Q: What does MS0 give for ScAuO2 (space group P63/mmc)?
A: The ΔH_f is -2.39 eV per atom.